First-principles data

amorphous InGaZnO4, O atom (neighbours Ga at 1.80 Å (which has 4 O), Ga at 1.92 Å (5 O), In at 2.05 Å (6 O); 3.41 Å from the defect) at an O vacancy (charge +2; the missing O was bonded to 2 Ga and 1 Zn; nearest metals Ga at 2.3 Å, Zn at 2.6 Å, Ga at 3.0 Å, Ga at 3.4 Å and Zn at 3.4 Å), 1 eV broadening, energy scale calibrated to ZnO's measured peak by r2SCAN with a full core hole (remark: not checked against measurements; a learned potential made the glass) -> peak cross-section of the O K-edge absorption (1st of 2 peaks) 1.00 Mb, peak cross-section of the O K-edge absorption (2nd of 2 peaks) 1.10 Mb